Relaxed structures from a DFT study of Hf(NMe2)4 adsorbed on AlN(10-10), with one OH on each top Al and one H on each top N

They can include metastable forms and reference structures, such as a clean host or a free molecule. Learned potentials proposed many of the starting structures, and made any amorphous part.

A slab (Al48C8H48HfN52O12), relaxed in r2SCAN+rVV10 with the first 66 atoms held:
169
Lattice="10.556 0 0 -4.6852 8.7729 0 0 0 37" pbc="T T F"
H 3.759 1.331 5
H 6.495 2.793 5.001
H -1.322 4.256 5
H 1.415 5.717 5.001
H 4.154 7.18 5
H -3.665 8.642 5.001
O 1.744 0.235 5.521
O 4.482 1.697 5.521
O 7.219 3.159 5.521
O -0.599 4.622 5.521
O 2.139 6.083 5.521
O 4.877 7.546 5.521
H 8.129 1.276 6.295
H 0.311 2.738 6.295
H 3.049 4.2 6.295
H 5.787 5.662 6.295
H -2.032 7.125 6.295
H 0.706 8.587 6.295
Al 1.382 0.71 7.15
N 8.305 0.917 7.241
Al 4.12 2.172 7.15
N 0.487 2.38 7.241
Al 6.857 3.634 7.15
N 3.225 3.842 7.241
Al -0.961 5.096 7.15
N 5.963 5.304 7.241
Al 1.777 6.558 7.15
N -1.856 6.766 7.241
Al 4.515 8.021 7.15
N 0.882 8.228 7.241
Al 6.636 0.75 8.088
N 3.014 0.944 8.072
Al -1.182 2.212 8.088
N 5.751 2.406 8.072
Al 1.556 3.675 8.088
N 8.489 3.868 8.072
Al 4.293 5.137 8.088
N 0.671 5.33 8.072
Al -3.525 6.599 8.088
N 3.409 6.792 8.072
Al -0.787 8.061 8.088
N -4.409 8.254 8.072
N 6.924 0.212 9.869
Al 2.738 1.462 9.861
N -0.894 1.675 9.868
Al 5.475 2.924 9.861
N 1.844 3.137 9.868
Al -2.343 4.386 9.861
N 4.582 4.599 9.869
Al 0.395 5.848 9.861
N -3.237 6.061 9.869
Al 3.133 7.31 9.861
N -0.499 7.523 9.869
Al -4.685 8.772 9.861
Al 5.278 0.001 10.768
N 1.645 0.212 10.762
Al 8.015 1.463 10.768
N 4.383 1.675 10.762
Al 0.197 2.925 10.768
N 7.121 3.137 10.762
Al 2.935 4.387 10.768
N -0.697 4.599 10.762
Al 5.673 5.849 10.768
N 2.041 6.061 10.762
Al -2.145 7.311 10.768
N 4.778 7.523 10.762
Al 6.843 3.655 12.55
Al 1.766 6.581 12.549
Al 1.366 0.732 12.555
N 8.298 0.946 12.561
Al 4.104 2.192 12.553
N 0.471 2.404 12.56
N 3.211 3.866 12.556
Al -0.975 5.117 12.551
N 5.952 5.332 12.556
N -1.871 6.792 12.558
Al 4.504 8.044 12.556
N 0.87 8.254 12.553
N 5.751 2.405 13.446
N 8.489 3.863 13.448
N 0.675 5.329 13.442
N 3.412 6.79 13.449
Al 6.648 0.732 13.451
N 3.011 0.943 13.457
Al -1.168 2.191 13.475
Al 1.565 3.652 13.455
Al 4.306 5.117 13.451
Al -3.517 6.583 13.461
Al -0.776 8.044 13.453
N -4.408 8.261 13.468
N 6.926 0.211 15.226
Al 2.728 1.476 15.241
Al 5.467 2.939 15.227
N 1.838 3.13 15.244
Al 8.192 4.407 15.221
N 4.583 4.597 15.236
Al 0.386 5.874 15.216
N 7.31 6.065 15.249
Al 3.123 7.333 15.228
N -0.497 7.528 15.236
Al -0.007 0.02 15.258
N -0.884 1.681 15.284
N -0.695 4.588 16.044
N 1.666 0.186 16.121
N 4.403 1.644 16.075
N 7.136 3.109 16.072
Al 2.95 4.365 16.14
N 2.057 6.03 16.07
N 4.788 7.499 16.087
Al 8.013 1.427 16.186
Al 0.203 2.938 16.18
Al 5.673 5.827 16.17
Al -2.123 7.275 16.165
Al 0.613 8.747 16.16
H 4.212 1.987 17.023
H 6.932 3.461 17.015
H -0.894 4.965 16.979
H 1.847 6.377 17.015
H 4.576 7.849 17.031
H 1.502 0.499 17.086
O 3.115 3.72 17.747
O 8.155 0.793 17.777
O 5.817 5.228 17.791
O -1.872 6.625 17.755
O 0.832 8.173 17.781
O 0.551 2.71 17.894
H 1.46 3.063 18.059
H 1.602 8.553 18.227
H -1.204 7.037 18.315
H 3.704 4.141 18.381
H 6.496 5.603 18.36
H 8.48 1.318 18.565
H -3.942 7.7 18.698
H 3.182 0.293 18.823
H -1.899 4.035 18.786
H 0.235 5.133 18.855
H 7.089 3.246 19.061
H 1.863 5.749 19.184
C 8.059 3.488 19.523
C 0.961 5.316 19.651
C -4.055 8.131 19.703
C 2.778 0.496 19.828
N 1.342 0.602 19.863
H 5.426 8.279 19.871
N 8.74 2.288 19.973
H 3.236 1.434 20.162
Hf 0.278 2.297 20.238
H 7.84 4.188 20.347
H 0.544 6.106 20.3
H 6.953 1.224 20.363
N 1.258 4.108 20.38
H -3.714 7.361 20.416
H -1.533 8.466 20.486
C 7.875 1.541 20.876
H 3.233 4.667 20.904
H 8.38 0.648 21.247
C 2.282 4.361 21.373
H 7.575 2.14 21.747
H 2.471 3.468 21.971
H 1.995 5.172 22.061
N 0.242 1.944 22.254
H 1.301 0.151 22.42
H -0.837 3.738 22.484
C 0.801 0.882 23.055
C -0.404 2.935 23.091
H 0.028 0.358 23.64
H -1.215 2.499 23.693
H 1.538 1.263 23.782
H 0.305 3.402 23.793

A slab (Al48C8H48HfN52O12), relaxed in r2SCAN+rVV10 with the first 66 atoms held:
169
Lattice="10.556 0 0 -4.6852 8.7729 0 0 0 37" pbc="T T F"
H 3.759 1.331 5
H 6.495 2.793 5.001
H -1.322 4.256 5
H 1.415 5.717 5.001
H 4.154 7.18 5
H -3.665 8.642 5.001
O 1.744 0.235 5.521
O 4.482 1.697 5.521
O 7.219 3.159 5.521
O -0.599 4.622 5.521
O 2.139 6.083 5.521
O 4.877 7.546 5.521
H 8.129 1.276 6.295
H 0.311 2.738 6.295
H 3.049 4.2 6.295
H 5.787 5.662 6.295
H -2.032 7.125 6.295
H 0.706 8.587 6.295
Al 1.382 0.71 7.15
N 8.305 0.917 7.241
Al 4.12 2.172 7.15
N 0.487 2.38 7.241
Al 6.857 3.634 7.15
N 3.225 3.842 7.241
Al -0.961 5.096 7.15
N 5.963 5.304 7.241
Al 1.777 6.558 7.15
N -1.856 6.766 7.241
Al 4.515 8.021 7.15
N 0.882 8.228 7.241
Al 6.636 0.75 8.088
N 3.014 0.944 8.072
Al -1.182 2.212 8.088
N 5.751 2.406 8.072
Al 1.556 3.675 8.088
N 8.489 3.868 8.072
Al 4.293 5.137 8.088
N 0.671 5.33 8.072
Al -3.525 6.599 8.088
N 3.409 6.792 8.072
Al -0.787 8.061 8.088
N -4.409 8.254 8.072
N 6.924 0.212 9.869
Al 2.738 1.462 9.861
N -0.894 1.675 9.868
Al 5.475 2.924 9.861
N 1.844 3.137 9.868
Al -2.343 4.386 9.861
N 4.582 4.599 9.869
Al 0.395 5.848 9.861
N -3.237 6.061 9.869
Al 3.133 7.31 9.861
N -0.499 7.523 9.869
Al -4.685 8.772 9.861
Al 5.278 0.001 10.768
N 1.645 0.212 10.762
Al 8.015 1.463 10.768
N 4.383 1.675 10.762
Al 0.197 2.925 10.768
N 7.121 3.137 10.762
Al 2.935 4.387 10.768
N -0.697 4.599 10.762
Al 5.673 5.849 10.768
N 2.041 6.061 10.762
Al -2.145 7.311 10.768
N 4.778 7.523 10.762
Al 4.108 2.195 12.549
Al 4.501 8.041 12.55
Al 1.367 0.73 12.551
N 8.295 0.946 12.556
N 0.472 2.405 12.558
Al 6.846 3.658 12.556
N 3.212 3.868 12.553
Al -0.976 5.118 12.555
N 5.956 5.332 12.561
Al 1.762 6.579 12.553
N -1.871 6.79 12.56
N 0.869 8.252 12.556
N 3.018 0.942 13.442
N 5.755 2.404 13.449
N 3.408 6.791 13.446
N 6.146 8.25 13.448
Al 6.648 0.731 13.451
Al -1.174 2.197 13.461
Al 1.567 3.657 13.453
N -2.066 3.875 13.468
Al 4.305 5.118 13.451
N 0.668 5.329 13.457
Al -3.511 6.577 13.475
Al -0.777 8.038 13.455
Al 10.534 0.021 15.221
N 6.926 0.21 15.236
Al 2.729 1.488 15.216
N 9.653 1.678 15.249
Al 5.466 2.946 15.228
N 1.845 3.141 15.235
N 4.583 4.597 15.226
Al 0.386 5.863 15.241
Al 3.124 7.325 15.227
N -0.504 7.516 15.244
Al -2.349 4.406 15.258
N -3.227 6.067 15.284
N 1.648 0.201 16.044
N 4.4 1.644 16.07
N 7.131 3.112 16.087
N -0.677 4.572 16.121
N 2.061 6.03 16.075
N 4.793 7.495 16.072
Al 0.607 8.751 16.14
Al 8.015 1.44 16.17
Al 0.22 2.888 16.165
Al 2.955 4.36 16.16
Al 5.67 5.814 16.186
Al -2.14 7.324 16.18
H 1.449 0.578 16.979
H 4.189 1.99 17.015
H 6.918 3.462 17.031
H 1.869 6.373 17.023
H 4.589 7.847 17.015
H -0.841 4.885 17.086
O 0.772 8.106 17.747
O 8.158 0.84 17.79
O 0.473 2.239 17.755
O 3.173 3.785 17.782
O 5.811 5.18 17.777
O -1.793 7.096 17.894
H -0.885 7.45 18.06
H 3.942 4.165 18.229
H 1.143 2.651 18.312
H 8.835 1.216 18.362
H 1.361 8.527 18.381
H 6.136 5.705 18.565
H -1.61 3.316 18.678
H 0.838 4.675 18.833
H -4.248 8.42 18.784
H 2.571 0.746 18.867
H 4.741 7.631 19.063
H 4.203 1.356 19.184
C 5.713 7.875 19.522
C 3.304 0.925 19.658
C -1.726 3.741 19.686
H 7.754 3.891 19.849
C 0.425 4.87 19.836
N -1.011 4.981 19.86
N 6.395 6.676 19.972
H 0.882 5.803 20.183
Hf -2.067 6.68 20.238
H 2.895 1.714 20.312
H 5.494 8.576 20.346
H -1.392 2.964 20.395
H 4.607 5.614 20.367
N -1.081 8.487 20.381
H 0.79 4.06 20.491
H 5.585 0.265 20.893
C 5.531 5.929 20.877
H 6.037 5.035 21.247
C -0.05 8.735 21.368
H 5.235 6.528 21.75
H 0.14 7.839 21.963
H 4.356 0.772 22.059
N -2.102 6.326 22.254
H -1.074 4.514 22.415
H -3.152 8.137 22.489
C -1.566 5.251 23.052
C -2.734 7.324 23.093
H -2.351 4.737 23.63
H -3.554 6.899 23.692
H -0.827 5.615 23.785
H -2.02 7.776 23.799

A slab (Al48C8H48HfN52O12), relaxed in r2SCAN+rVV10 with the first 66 atoms held:
169
Lattice="10.556 0 0 -4.6852 8.7729 0 0 0 37" pbc="T T F"
H 3.759 1.331 5
H 6.495 2.793 5.001
H -1.322 4.256 5
H 1.415 5.717 5.001
H 4.154 7.18 5
H -3.665 8.642 5.001
O 1.744 0.235 5.521
O 4.482 1.697 5.521
O 7.219 3.159 5.521
O -0.599 4.622 5.521
O 2.139 6.083 5.521
O 4.877 7.546 5.521
H 8.129 1.276 6.295
H 0.311 2.738 6.295
H 3.049 4.2 6.295
H 5.787 5.662 6.295
H -2.032 7.125 6.295
H 0.706 8.587 6.295
Al 1.382 0.71 7.15
N 8.305 0.917 7.241
Al 4.12 2.172 7.15
N 0.487 2.38 7.241
Al 6.857 3.634 7.15
N 3.225 3.842 7.241
Al -0.961 5.096 7.15
N 5.963 5.304 7.241
Al 1.777 6.558 7.15
N -1.856 6.766 7.241
Al 4.515 8.021 7.15
N 0.882 8.228 7.241
Al 6.636 0.75 8.088
N 3.014 0.944 8.072
Al -1.182 2.212 8.088
N 5.751 2.406 8.072
Al 1.556 3.675 8.088
N 8.489 3.868 8.072
Al 4.293 5.137 8.088
N 0.671 5.33 8.072
Al -3.525 6.599 8.088
N 3.409 6.792 8.072
Al -0.787 8.061 8.088
N -4.409 8.254 8.072
N 6.924 0.212 9.869
Al 2.738 1.462 9.861
N -0.894 1.675 9.868
Al 5.475 2.924 9.861
N 1.844 3.137 9.868
Al -2.343 4.386 9.861
N 4.582 4.599 9.869
Al 0.395 5.848 9.861
N -3.237 6.061 9.869
Al 3.133 7.31 9.861
N -0.499 7.523 9.869
Al -4.685 8.772 9.861
Al 5.278 0.001 10.768
N 1.645 0.212 10.762
Al 8.015 1.463 10.768
N 4.383 1.675 10.762
Al 0.197 2.925 10.768
N 7.121 3.137 10.762
Al 2.935 4.387 10.768
N -0.697 4.599 10.762
Al 5.673 5.849 10.768
N 2.041 6.061 10.762
Al -2.145 7.311 10.768
N 4.778 7.523 10.762
Al 6.841 3.655 12.549
Al 1.366 0.734 12.554
N 8.296 0.944 12.557
Al 4.104 2.193 12.554
N 0.474 2.407 12.563
N 3.209 3.865 12.56
Al -0.973 5.116 12.551
N 5.95 5.331 12.554
Al 1.765 6.58 12.55
N -1.868 6.793 12.557
Al 4.502 8.044 12.554
N 0.87 8.254 12.553
N 5.751 2.404 13.447
N 8.488 3.863 13.443
N 0.676 5.326 13.448
N 3.411 6.792 13.45
Al 6.648 0.731 13.454
N 3.009 0.945 13.461
Al 9.385 2.19 13.466
Al 1.568 3.651 13.471
Al 4.303 5.118 13.454
Al 7.039 6.583 13.452
Al -0.775 8.046 13.452
N -4.408 8.259 13.463
Al -0.013 0.023 15.247
N 6.926 0.211 15.233
Al 2.73 1.481 15.246
Al 5.463 2.945 15.227
Al 8.191 4.405 15.214
N 4.584 4.603 15.233
Al 0.393 5.874 15.221
N 7.313 6.062 15.236
Al 3.12 7.329 15.231
N -0.492 7.528 15.233
N -0.893 1.679 15.265
N 1.837 3.131 15.275
N -0.699 4.593 16.047
N 1.665 0.177 16.106
N 4.402 1.648 16.078
N 7.135 3.112 16.07
N 2.058 6.029 16.079
Al -2.12 7.268 16.143
N 4.788 7.503 16.085
Al 8.015 1.431 16.187
Al 0.184 2.938 16.179
Al 2.959 4.362 16.189
Al 5.677 5.831 16.157
Al 0.61 8.753 16.161
H 4.213 2.011 17.022
H 6.937 3.464 17.014
H -0.909 4.96 16.983
H 1.849 6.38 17.022
H 4.585 7.839 17.035
H 1.531 0.426 17.091
O 8.118 0.813 17.795
O 3.31 3.818 17.792
O 5.872 5.284 17.792
O -1.897 6.655 17.754
O 0.81 8.174 17.783
O 0.298 2.637 17.894
H 0.865 1.874 18.211
H 4.062 4.243 18.226
H 1.573 8.555 18.239
H 6.6 5.649 18.306
H -1.189 7.035 18.288
H 8.446 1.349 18.556
H 0.248 5.144 18.697
H 3.243 0.337 18.81
H -3.752 7.766 18.802
H -2.082 4.113 18.858
H 6.971 3.181 19.04
H 1.816 5.798 19.183
N 1.35 0.922 19.607
C 7.878 3.523 19.564
C 0.837 5.462 19.56
C 2.796 0.833 19.684
H 3.228 1.836 19.736
C -4.005 8.404 19.659
H 5.462 8.536 19.66
H 0.343 6.344 20
N 8.636 2.405 20.088
Hf 0.162 2.531 20.283
H 6.953 1.155 20.378
H 7.535 4.211 20.354
N 0.983 4.388 20.513
H 3.132 0.265 20.565
H -3.739 7.834 20.563
C 7.792 1.587 20.946
H 2.837 5.088 21.24
H 8.365 0.767 21.382
C 1.837 4.807 21.606
H 7.357 2.171 21.771
H 1.427 5.686 22.127
H 1.673 0.389 22.23
N 0.286 1.955 22.229
H 1.956 4.003 22.334
H -1.086 3.506 22.627
C 1.057 0.957 22.926
C -0.51 2.739 23.156
H 0.413 0.247 23.469
H 1.727 1.412 23.673
H 9.332 2.112 23.711
H 0.12 3.255 23.895

A slab (Al48C8H48HfN52O12), relaxed in r2SCAN+rVV10 with the first 66 atoms held:
169
Lattice="10.556 0 0 -4.6852 8.7729 0 0 0 37" pbc="T T F"
H 3.759 1.331 5
H 6.495 2.793 5.001
H -1.322 4.256 5
H 1.415 5.717 5.001
H 4.154 7.18 5
H -3.665 8.642 5.001
O 1.744 0.235 5.521
O 4.482 1.697 5.521
O 7.219 3.159 5.521
O -0.599 4.622 5.521
O 2.139 6.083 5.521
O 4.877 7.546 5.521
H 8.129 1.276 6.295
H 0.311 2.738 6.295
H 3.049 4.2 6.295
H 5.787 5.662 6.295
H -2.032 7.125 6.295
H 0.706 8.587 6.295
Al 1.382 0.71 7.15
N 8.305 0.917 7.241
Al 4.12 2.172 7.15
N 0.487 2.38 7.241
Al 6.857 3.634 7.15
N 3.225 3.842 7.241
Al -0.961 5.096 7.15
N 5.963 5.304 7.241
Al 1.777 6.558 7.15
N -1.856 6.766 7.241
Al 4.515 8.021 7.15
N 0.882 8.228 7.241
Al 6.636 0.75 8.088
N 3.014 0.944 8.072
Al -1.182 2.212 8.088
N 5.751 2.406 8.072
Al 1.556 3.675 8.088
N 8.489 3.868 8.072
Al 4.293 5.137 8.088
N 0.671 5.33 8.072
Al -3.525 6.599 8.088
N 3.409 6.792 8.072
Al -0.787 8.061 8.088
N -4.409 8.254 8.072
N 6.924 0.212 9.869
Al 2.738 1.462 9.861
N -0.894 1.675 9.868
Al 5.475 2.924 9.861
N 1.844 3.137 9.868
Al -2.343 4.386 9.861
N 4.582 4.599 9.869
Al 0.395 5.848 9.861
N -3.237 6.061 9.869
Al 3.133 7.31 9.861
N -0.499 7.523 9.869
Al -4.685 8.772 9.861
Al 5.278 0.001 10.768
N 1.645 0.212 10.762
Al 8.015 1.463 10.768
N 4.383 1.675 10.762
Al 0.197 2.925 10.768
N 7.121 3.137 10.762
Al 2.935 4.387 10.768
N -0.697 4.599 10.762
Al 5.673 5.849 10.768
N 2.041 6.061 10.762
Al -2.145 7.311 10.768
N 4.778 7.523 10.762
Al 1.764 6.582 12.548
Al 1.366 0.729 12.555
N 8.297 0.944 12.557
Al 4.104 2.193 12.552
N 0.472 2.404 12.557
Al 6.843 3.657 12.551
N 3.212 3.866 12.551
Al -0.976 5.117 12.551
N 5.955 5.335 12.562
N -1.873 6.79 12.562
Al 4.506 8.043 12.555
N 0.867 8.255 12.556
Al 6.649 0.732 13.45
N 5.752 2.404 13.445
Al 4.302 5.12 13.449
N 0.674 5.329 13.442
N 3.409 6.794 13.446
N 3.011 0.942 13.454
Al -1.171 2.192 13.464
Al 1.568 3.653 13.45
N 8.488 3.869 13.454
Al -3.512 6.58 13.481
Al -0.781 8.041 13.454
N -4.406 8.255 13.469
N 6.929 0.212 15.233
Al 2.725 1.476 15.237
Al 5.461 2.954 15.222
N 1.842 3.131 15.232
Al 8.197 4.408 15.233
N 4.574 4.602 15.223
Al 0.389 5.875 15.215
Al 3.126 7.328 15.228
N -0.502 7.526 15.239
Al -0.005 0.016 15.255
N -0.892 1.673 15.258
N -3.236 6.066 15.29
N 1.669 0.178 16.117
N 4.4 1.656 16.069
N 7.133 3.11 16.068
N -0.684 4.585 16.055
N 2.055 6.031 16.065
N 4.788 7.498 16.088
Al 0.606 8.765 16.132
Al 8.019 1.438 16.167
Al 0.209 2.917 16.151
Al 2.946 4.357 16.157
Al 5.661 5.813 16.193
Al -2.115 7.283 16.206
H 4.203 1.997 17.018
H 6.916 3.452 17.012
H -0.845 4.918 17.011
H 1.858 6.363 17.015
H 4.583 7.831 17.037
H 1.489 0.533 17.064
O 0.743 8.165 17.75
O 8.14 0.847 17.793
O 0.411 2.451 17.801
O 3.135 3.785 17.784
O 5.718 5.19 17.781
O -1.664 6.809 17.86
H -0.783 7.217 18.05
H 3.89 4.189 18.238
H 1.159 2.834 18.276
H 8.759 1.263 18.399
H 1.384 8.54 18.362
H 6.366 5.276 18.549
H 0.074 0.402 18.81
H -1.892 3.9 18.751
H 0.109 4.924 19.042
H 7.152 3.058 19.139
H 1.562 5.938 19.089
H 5.845 7.48 19.325
C 7.907 3.76 19.529
C -4.428 8.491 19.649
C 0.731 5.543 19.696
H 2.146 1.797 19.784
N 7.3 5.023 19.907
N -3.048 8.526 20.083
N -0.034 6.596 20.317
Hf -2.081 6.746 20.256
H 8.4 3.25 20.373
H 5.445 4.149 20.427
H 1.187 4.864 20.437
H 10.116 0.008 20.457
C 2.057 1.041 20.579
H 1.582 7.946 20.558
C 6.225 4.791 20.866
H 3.037 0.96 21.058
C 0.807 7.425 21.147
H 5.753 5.733 21.155
H 1.354 1.439 21.329
H 0.215 8.179 21.67
H 6.584 4.306 21.784
H 1.338 6.834 21.91
N -2.246 6.73 22.305
H -0.724 5.296 22.527
H -3.816 8.106 22.508
C -1.467 5.826 23.127
C -3.226 7.417 23.115
H -2.1 5.073 23.623
H 6.633 6.715 23.602
H -0.932 6.363 23.927
H -2.752 7.998 23.922

A slab (Al48C8H48HfN52O12), relaxed in r2SCAN+rVV10 with the first 66 atoms held:
169
Lattice="10.556 0 0 -4.6852 8.7729 0 0 0 37" pbc="T T F"
H 3.759 1.331 5
H 6.495 2.793 5.001
H -1.322 4.256 5
H 1.415 5.717 5.001
H 4.154 7.18 5
H -3.665 8.642 5.001
O 1.744 0.235 5.521
O 4.482 1.697 5.521
O 7.219 3.159 5.521
O -0.599 4.622 5.521
O 2.139 6.083 5.521
O 4.877 7.546 5.521
H 8.129 1.276 6.295
H 0.311 2.738 6.295
H 3.049 4.2 6.295
H 5.787 5.662 6.295
H -2.032 7.125 6.295
H 0.706 8.587 6.295
Al 1.382 0.71 7.15
N 8.305 0.917 7.241
Al 4.12 2.172 7.15
N 0.487 2.38 7.241
Al 6.857 3.634 7.15
N 3.225 3.842 7.241
Al -0.961 5.096 7.15
N 5.963 5.304 7.241
Al 1.777 6.558 7.15
N -1.856 6.766 7.241
Al 4.515 8.021 7.15
N 0.882 8.228 7.241
Al 6.636 0.75 8.088
N 3.014 0.944 8.072
Al -1.182 2.212 8.088
N 5.751 2.406 8.072
Al 1.556 3.675 8.088
N 8.489 3.868 8.072
Al 4.293 5.137 8.088
N 0.671 5.33 8.072
Al -3.525 6.599 8.088
N 3.409 6.792 8.072
Al -0.787 8.061 8.088
N -4.409 8.254 8.072
N 6.924 0.212 9.869
Al 2.738 1.462 9.861
N -0.894 1.675 9.868
Al 5.475 2.924 9.861
N 1.844 3.137 9.868
Al -2.343 4.386 9.861
N 4.582 4.599 9.869
Al 0.395 5.848 9.861
N -3.237 6.061 9.869
Al 3.133 7.31 9.861
N -0.499 7.523 9.869
Al -4.685 8.772 9.861
Al 5.278 0.001 10.768
N 1.645 0.212 10.762
Al 8.015 1.463 10.768
N 4.383 1.675 10.762
Al 0.197 2.925 10.768
N 7.121 3.137 10.762
Al 2.935 4.387 10.768
N -0.697 4.599 10.762
Al 5.673 5.849 10.768
N 2.041 6.061 10.762
Al -2.145 7.311 10.768
N 4.778 7.523 10.762
Al 1.369 0.732 12.551
N 8.291 0.943 12.556
Al 4.107 2.195 12.553
N 0.474 2.405 12.555
Al 6.844 3.656 12.553
N 3.212 3.869 12.561
Al -0.974 5.118 12.552
N 5.949 5.329 12.559
Al 1.764 6.579 12.553
N -1.865 6.793 12.555
Al 4.5 8.042 12.55
N 0.872 8.255 12.557
N 3.016 0.943 13.45
N 6.147 8.252 13.445
Al 6.646 0.733 13.459
Al 9.383 2.193 13.455
N 5.752 2.408 13.456
Al 1.564 3.654 13.459
N -2.064 3.868 13.452
Al 4.305 5.117 13.466
N 0.671 5.329 13.454
Al -3.512 6.58 13.452
N 3.41 6.791 13.454
Al -0.773 8.042 13.456
Al 10.54 0.022 15.221
N 6.921 0.214 15.247
Al 2.726 1.486 15.227
N 9.655 1.675 15.236
Al 5.465 2.946 15.238
N 1.838 3.136 15.245
Al -2.348 4.403 15.234
Al 0.386 5.864 15.235
N -3.226 6.062 15.234
Al 3.123 7.333 15.233
N -0.493 7.523 15.245
N 4.583 4.603 15.262
N 1.658 0.187 16.059
N 4.394 1.652 16.081
N 7.137 3.112 16.083
N -0.676 4.567 16.092
N 2.055 6.042 16.081
Al -2.135 7.295 16.147
N 4.796 7.498 16.076
Al 8.024 1.439 16.167
Al 0.209 2.887 16.18
Al 2.936 4.366 16.178
Al 5.699 5.83 16.171
Al 0.601 8.755 16.167
H 1.443 0.526 17.004
H 4.189 2.002 17.025
H 6.944 3.466 17.029
H -0.87 4.911 17.039
H 1.856 6.387 17.027
H 4.598 7.849 17.02
O 8.214 0.869 17.801
O 0.294 2.211 17.774
O 3.061 3.754 17.776
O 6.031 5.335 17.798
O -1.923 6.779 17.795
O 0.805 8.213 17.811
H 8.99 1.238 18.245
H 6.793 5.765 18.21
H -1.191 7.185 18.274
H 1.535 8.621 18.292
H 0.975 2.438 18.428
H 3.353 4.222 18.582
H 2.855 0.675 18.804
H 4.116 6.52 19.015
H -1.688 4.844 19.25
H 2.364 6.591 19.319
H 3.917 1.947 19.419
C 3.124 1.253 19.702
H -1.198 3.209 19.724
C 3.336 6.391 19.78
H 0.523 0.472 19.88
C -1.286 4.239 20.075
H -0.234 6.813 20.121
N 1.989 1.963 20.247
H 5.463 4.769 20.177
N 3.373 5.049 20.335
H 3.534 0.532 20.427
N 0.002 4.733 20.516
H 3.505 7.16 20.549
C 0.953 1.053 20.709
Hf 1.785 3.877 20.925
H -2.027 4.269 20.888
C 4.667 4.751 20.933
C -0.044 6.117 20.95
H 0.13 1.607 21.178
H 4.663 3.752 21.385
H 0.916 6.421 21.393
H 1.338 0.343 21.456
H 4.924 5.468 21.727
H -0.818 6.281 21.715
H 3.354 2.166 22.785
N 1.886 3.664 22.951
H 0.398 5.042 23.497
C 2.814 2.728 23.552
C 1.111 4.356 23.957
H 2.292 1.996 24.187
H 3.559 3.234 24.185
H 0.539 3.651 24.58
H 1.75 4.94 24.637
